DFT results

Within r2SCAN on r2SCAN+rVV10 geometries, a surface Mg atom (bonded to 5 O, and to O of the adsorbate; 0.1 Å above the adsorbate-free surface's top heavy atom; one of 2 alike) beside adsorbed atomic O on pristine MgO(100) (coverage 0.71 × 10¹⁴ cm⁻²) is found to have a Q$_{Bader}$ of Mg (ground state) of 1.68 e and a final-state partial charge on Mg from Bader analysis, including the charge of the core hole of 2.27 e. Within r2SCAN+rVV10, a Ru atom (in C7H9Ru; bonded to 5 C, and to O and 4 Ru of the surface) of the adsorbed product of the step Ru(EtCp)2 → Ru(EtCp)* + EtCp* on Ru(0001), with a quarter layer of O in hcp hollows (2×2) (coverage 0.99 per nm²) (remark: the product may have lower forms) is found to have a smallest bond length d(Ru–C) of 2.14 angstrom, a max. Ru-C bond distance of 2.19 angstrom, a r(Ru_ads–O_surf) of 2.28 angstrom, a shortest bond length Ru-Ru (to the surface) of 2.40 Å, a longest bond length Ru-Ru (to the surface) of 3.31 Å and a z coordinate relative to the highest non-hydrogen atom of the slab without adsorbate of 1.0 angstrom. Within HSE06-D3(BJ)//r2SCAN+rVV10 with a ωB97M-V cluster correction, the reaction SiHCl* → Si* + HCl(g) (elimination from an adsorbed fragment; the group's Cl leaves with one of its own H atoms) bridging neighbouring atoms of two dimers in one row (Ge and Ge) on otherwise hydrogen-terminated Si(001) 2x1 surface whose outermost substrate layer is Ge (slab model with a 2.36 nm² lateral cell) (remark: not checked against measurements) is found to have an overall reaction energy, products separated of 2.11 eV, a surface reaction energy excluding product desorption of 1.96 eV and an E$_{des}$ of the gaseous product of 0.15 eV. A C atom (in C2H4O; bonded to 3 H and C) of reacted MeCHO (turned into C3H7O (with CH3 from the slab, on Si)) on amorphous SiO2 with 4.1 Si-CH3 per nm² (coverage 0.69 per nm²) was studied in PBEsol ΔSCF on r2SCAN+rVV10 geometries (remark: not checked against measurements; one small patch, and a learned potential made the glass; other products may be lower), where its core-level C 1s binding-energy shift (relative to C bonded to 3 H and C in gaseous MeCHO) equals -1.90 eV.